Calculations on the reaction Pt(CH2CHCH2)2(g) + O3(g) → Pt(s) + 2 CH2CCH2(g) + O2(g) + H2O(g) with optB88-vdW//rev-vdW-DF2 (remark: this method missed its lab check, putting depositions too far uphill) yield a reaction energy (electronic) of -2.02 eV, a Gibbs reaction energy at 200 °C, all gases at 1 bar each of -3.76 eV, a Gibbs reaction energy at 300 °C, all gases at 1 bar each of -4.09 eV and a Gibbs reaction energy at 400 °C, all gases at 1 bar each of -4.42 eV.

With LAK on r²SCAN geometries, we obtain for a Zn atom (with a share of the trapped electrons; neighbours O at 1.87, 1.89 and 1.89 Å; nearest metal Zn at 2.91 Å; 2.4 Å from the defect) at an O vacancy (charge 0; the missing O was bonded to 2 In and 2 Zn; nearest metals In at 1.5 Å, Zn at 1.9 Å, Zn at 2.4 Å, In at 2.5 Å and Zn at 2.9 Å) in amorphous In-Zn-O with In:Zn = 1:2 (remark: such values missed their lab check; a learned potential made the glass; includes a lasting rearrangement of the glass) a ⁶⁷Zn quadrupolar coupling constant C_Q of 52.1 MHz and an EFG asymmetry parameter η of 0.15.

Calculations on the aqueous cleavage of the Si-H bond of Si-H on the dimer of a nine-atom cage cut from Si(100) and capped with H (a cluster model of silicon) by water (helped by NH3) (associative pathway, 3 additional explicit waters, etchant concentration 1 mol/L) with ωB97M-V/SMD//B3LYP-D4 (remark: this method missed its lab check; the change with temperature is unreliable) yield a ΔG‡(80 °C, largest rise from reactants or any earlier minimum) of 119.6 kJ mol⁻¹ and a decadic logarithm of the Eyring–Polanyi rate per bond in s⁻¹ at 80 °C with etchant at 1 mol dm⁻³ of -4.8.

With r²SCAN+rVV10, we obtain for the reaction H2S → SH* + H* (dissociative adsorption) on pristine MgO(100) surface (1.41 nm² surface cell) a r(H-O), bond formed, in the product geometry of 1.03 Å and a r(S-Mg), bond formed, in the product geometry of 2.56 Å.

With LAK ΔSCF on r²SCAN geometries, we obtain for an In atom (neighbours O at 2.04, 2.11, 2.16, 2.16, 2.25 and 2.36 Å; nearest metal In at 3.29 Å; 2.29 Å from the defect) at interstitial H (charge +1; as a hydroxyl; nearest metals In at 2.3 Å, In at 2.5 Å, In at 2.8 Å, In at 2.8 Å and In at 2.8 Å) in amorphous In-Ga-O with In:Ga = 2:1 (remark: not checked against measurements; a learned potential made the glass; without the cell's charged background, about 0.2 eV higher per unit of positive charge) an In 3d XPS binding energy shift vs. the mean over In atoms in the defect-free film of -0.19 eV.

With PBEsol on HSE06 geometries, we obtain for the O_{P}-S_{P} associate in cubic GaP (charge +1, spin 1/2, about Cs symmetry, nucleus: S with 4 Ga at 2.42 to 2.46 Å, part of the defect, 2.46 Å from the atom with the most spin) (remark: this charge is never the stable one) a ³³S quadrupolar coupling constant CQ of 1.76 MHz and a Voronoi spin population of the atom of 0.054 electrons.

Calculations on the ligand transfer F* + BCl3 → Cl* + BFCl2, which hands Cl to a top Al atom (originally bonded to 2 O and 2 F) on fluorinated α-Al2O3(0001) with 10.2 F/nm² (1.37 nm² surface cell) with rev-vdW-DF2//r²SCAN+rVV10 (remark: r2SCAN+rVV10 missed its lab check on barriers; a lower path may exist; a more strongly bound state lies off this path; the starting site has a lower form) yield a highest overall barrier between any state and a later state, with the desorption step counted of 0.19 eV.

Calculations on AlF3 on Al-terminated Ni2Al3(10-11) with detailed balance with unit sticking on r²SCAN+rVV10//rev-vdW-DF2 (remark: the same calculation in rev-vdW-DF2 missed its lab check on binding energies) yield a log10 of the rate constant for desorption in s⁻¹ at 200 °C of -12.8, a log10 of the rate constant for desorption in s⁻¹ at 300 °C of -7.7 and a log10 of the rate constant for desorption in s⁻¹ at 400 °C of -4.1.

Calculations on the reaction O-SiHMe(OEt)* + O3 → O-SiH(OEt)(OOOMe)* (oxidant's insertion; following O-H* + SiHMe(OEt)2 → O-SiHMe(OEt)* + EtOH; the grafted Si is bonded to one O of the surface) on hydroxylated α-cristobalite SiO2(101) with 4.9 single silanols per nm² (1.63 nm² surface cell) with transition-state theory on HSE06-D3(BJ)//r²SCAN+rVV10 (remark: not checked against measurements; a lower path may exist; one determinant describes ozone poorly) yield a lg(r/s⁻¹) per free surface site, gas → TS, 1 Torr, 100 °C of -10.8, a lg(r/s⁻¹) per free surface site, gas → TS, 1 Torr, 200 °C of -8.1, a lg(r/s⁻¹) per free surface site, gas → TS, 1 Torr, 300 °C of -6.3, a lg(r/s⁻¹) per free surface site, gas → TS, 1 Torr, 400 °C of -5.1, a log10 k_ads→TS (k in s⁻¹) at 100 °C of -2.8 and a log10 k_ads→TS (k in s⁻¹) at 200 °C of 0.2.

Calculations on the Sn_{Hf}-H_{i} associate in monoclinic HfO2 (total spin moment of 1 μB in the 0 charge state and 0 μB in the -1 charge state, with a metastable structure in the 0 charge state) with HSE06 (remark: one charge is never the lowest (negative U); it has rearranged away from the named sites) yield a mass-weighted lattice relaxation ΔQ between the 0 and -1 charge states of 3.60 amu^½ Å and a largest single-atom relaxation between charge states 0 and -1 of 0.62 Å.

With LDA, we obtain for Ruddlesden-Popper Sr5Ti4O13 with 2 Sr replaced by Ba per 2 formula units (lowest arrangement found, stress-free, space group Aea2, the ideal Ruddlesden-Popper cell's axes a ≤ b, single domain at 0 K and fixed strain) (remark: the same calculation in r2SCAN+rVV10 missed its lab check; a very soft mode makes the permittivity uncertain along one axis; functionals disagree on whether it's polar; the cell is polar, so this may be a frozen ferroelectric's response) an average total (electronic + ionic) dielectric constant of 600, a static εr (E ∥ a) of 880, a zero-frequency dielectric constant for E ∥ b of 880 and an εc(0) of 47.9.

Calculations on the reaction Ni(CH2CHCH2)* + H* → Ni* + CH3CHCH2* on Ni/Si-terminated NiSi(010) (axes b < a < c) with harmonic transition-state theory on rev-vdW-DF2 (remark: this method missed its lab check on barriers) yield a log10 of the site-normalized forward rate constant in s⁻¹ at unit coverages, 200 °C of 3.1, a log10 of the site-normalized forward rate constant in s⁻¹ at unit coverages, 300 °C of 4.8, a log10 of the site-normalized forward rate constant in s⁻¹ at unit coverages, 400 °C of 6.0 and a log10 of the reverse rate coefficient in s⁻¹ per surface site at 300 °C, for unit coverages of the reacting species of 3.6.

With LAK on r²SCAN geometries, we obtain for an O atom (bonded to 3 Zn; 3.38 Å from the defect) at an O vacancy with one H 2.4 Å away (charge -1; as H on metal; the missing O was bonded to 1 In, 1 Ga and 2 Zn; the metals nearest to the vacant site are Zn at 1.5 Å, Zn at 1.6 Å, In at 2.0 Å, Ga at 3.0 Å and Ga at 3.6 Å) in amorphous In-Ga-Zn-O (In:Ga:Zn = 1:1:2) (remark: such values missed their lab check; a learned potential made the glass; it may ionize in a larger cell; metals trap two of the electrons, and in HSE06 such forms are almost never as stable as charge +1; includes a lasting rearrangement of the glass) an electric quadrupole coupling constant C_Q of the O-17 nucleus of 4.38 MHz.

Calculations on the gas-phase oxidative addition of GeH4 to Pt(CH3)2(CO)2 to form PtH(GeH3)(CH3)2(CO)2 with PBE0-D3(BJ)//ωB97X-D3(BJ) (remark: the same calculation in ωB97M-V missed its lab check on activation energies) yield a ΔH‡ (298 K, singlet path, vs. separated reactants) of 77.2 kJ mol⁻¹.

With HSE06, we obtain for Co_{As} in α-As2Te3 (4i Wyckoff site, 6 Te neighbours, mean distance 2.88 Å) (remark: this method missed its lab check) a highest stable defect charge state of 0.00 e and a lowest thermodynamically stable charge state of -1 e.

With r2SCAN, we obtain for a Si dangling bond (backed by three O) near the interface of SiO2 on Si(110) (4.3 Å into the amorphous SiO2 from interface 2, total charge 0, reaction: Si-H + H′2 → Si-H′ + HH′) (remark: one path at one site in one model; the same calculation in HSE06 missed its lab check) an ETS − EIS of 2.42 eV, an ETS − EFS of 2.50 eV and a ΔE_rxn of -0.09 eV.

Calculations on the reaction Al(acnac)* + F* + Hacnac(g) → Al(acnac)2* + HF(g) (acnac = 4-iminopent-2-en-2-olate) at a top Al atom (originally bonded to 6 F) on α-AlF3(01-12) at its sixfold site (1.92 nm² cell) with HSE06-D3(BJ)//r²SCAN+rVV10 (remark: not checked against measurements; a state may be metastable) yield a ΔE of ligand uptake of 0.14 eV.

Calculations on the reaction O-H* + InMe2(dmp) → O-InMe2* + NMe2Pr (first ligand exchange; dmp = 3-dimethylaminopropyl) on hydroxylated bixbyite In2O3(111) surface with a bridging OH density of 3.4 nm⁻² (1.78 nm² surface cell) with transition-state theory on HSE06-D3(BJ)//r²SCAN+rVV10 (remark: r2SCAN+rVV10 missed its lab check on barriers; a higher saddle may lie on the way) yield a log10 k_ads→TS (k in s⁻¹) at 100 °C of 1.0, a log10 k_ads→TS (k in s⁻¹) at 200 °C of 3.4, a log10 k_ads→TS (k in s⁻¹) at 300 °C of 5.0 and a log10 k_ads→TS (k in s⁻¹) at 400 °C of 6.0.

With PBEsol ΔSCF on r²SCAN+rVV10 geometries, we obtain for a C atom (in C3H7Cl2Si; bonded to 3 H and C) of reacted Si(nPr)Cl3 (split into C3H7Cl2Si (on Cu and O) and Cl (on Cu)) on bare Cu2O(111) (coverage 0.81 per nm²) (remark: its lab check passed, but had no case like this; another termination may be more stable; the surface is metastable, as it has a lower form; includes a rearrangement of the slab; other products may be lower) a BE(C 1s) relative to E_vac of the surface prior to adsorption (single-line experimental calibration) of 289.63 eV.

With optB88-vdW//rev-vdW-DF2, we obtain for Zn(C2H5)2* dissociation into Zn(C2H5)* and C2H5* on F-precovered Mo(110) (10.7 F/nm²) (surface cell area 1.12 nm²) (remark: the same calculation in rev-vdW-DF2 missed its lab check on clean surfaces' barriers; the layer rearranges into a higher form than its reference, and a lower one may exist; an adsorbed state may be short-lived; the layer has a lower arrangement that the search missed; no saddle, as the path falls straight to the products) a forward barrier on the proposed reaction coordinate, measured from the adsorbed reactant of 0.19 eV.

With HSE06 on r²SCAN geometries, we obtain for an O atom (bonded to 1 Ga and 3 Zn; 3.99 Å from the defect) at interstitial H (charge -1; as a hydroxyl; nearest metals Zn at 2.4 Å, Ga at 2.4 Å, Zn at 2.5 Å, Zn at 2.6 Å and Ga at 2.6 Å) in amorphous In-Ga-Zn-O (In:Ga:Zn = 1:3:6) (remark: such values missed their lab check; a learned potential made the glass; metals trap two of the electrons, and in HSE06 such forms are almost never as stable as charge +1; includes a lasting rearrangement of the glass) an electric quadrupole coupling constant C_Q of the O-17 nucleus of 2.58 MHz.

Calculations on F⁻-mediated splitting of SiF3-Ge(GeH3)3 (SiGe model cluster) at its Si–Ge bond under aqueous conditions (associative pathway, 3 additional explicit waters, etchant concentration 1 mol/L) with ωB97M-V/SMD//B3LYP-D4 (remark: this method missed its lab check; rough, as its top isn't a saddle; ωB97M-V's barriers for Ge and SiGe are far above those from measured etch rates) yield a gas-phase electronic term ΔE‡_gas of the Gibbs energy of activation at 25 °C of -67.8 kJ mol⁻¹, an implicit solvation term in ΔG‡ (25 °C) of 35.5 kJ mol⁻¹, a zero-point energy contribution to the Gibbs free energy of activation at 25 °C of 6.4 kJ mol⁻¹, a thermal enthalpy term in the activation free energy at 25 °C of 0.1 kJ mol⁻¹ and a −TΔS‡ at 25 °C of 57.0 kJ mol⁻¹.

Calculations on the reaction Ru(Me-amd)2(CO)2* → Ru(Me-amd)2(CO)* + CO* on Ru/Si-terminated CsCl-type RuSi(110) (Me-amd: N,N'-dimethylacetamidinate) with r²SCAN+rVV10//rev-vdW-DF2 (remark: the same calculation in rev-vdW-DF2 missed its lab check; the barrier may be too low, as DFT didn't follow the whole path) yield a forward barrier Ea,fwd, referenced to the adsorbed reactant of 0.01 eV and an ETS − E(gas-phase reactant) of -1.51 eV.

Calculations on an extra Ag atom in organosilicate glass (SiCOH) with CH2 as a quarter of its bridges (charge 0, mean over cells) with HSE06 on r²SCAN geometries (remark: not checked against measurements; the glass is a bond-switching model) yield a migration barrier over 10 Å from the lowest-energy site of 0.43 eV.